near-interface N_O in an a-Al2O3/a-InGa3Zn2O8 stack, 2.5 Å from interface 1 in a-InGa3Zn2O8, coordinated by 2 Ga and 2 Zn by DFT-HSE06 (remark: one site in one model; a metastable level; the glass itself may hold the carrier; includes a wider rearrangement of the stack; this method missed its lab check) => thermodynamic transition level ε(+1/0) relative to the valence band maximum of amorphous InGa3Zn2O8 2.01 eV, E_CBM(a-InGa3Zn2O8) − ε(+1/0) 0.85 eV, thermodynamic transition level ε(+1/0) relative to the valence band maximum of amorphous Al2O3 1.76 eV, E_CBM(a-Al2O3) − ε(+1/0) 3.68 eV
near-interface N_O in an a-HfO2/a-InGa3Zn2O8 stack, layer: amorphous HfO2, distance from interface 1: 1.1 Å, bonded atoms: 3 Hf by TASK (remark: one site in one model; includes a wider rearrangement of the stack; not converged with the cell's size; the same calculation in HSE06 missed its lab check) => thermodynamic transition level ε(+5/+4) relative to the valence band maximum of amorphous InGa3Zn2O8 1.43 eV, thermodynamic transition level ε(+4/-1) relative to the valence band maximum of amorphous InGa3Zn2O8 1.57 eV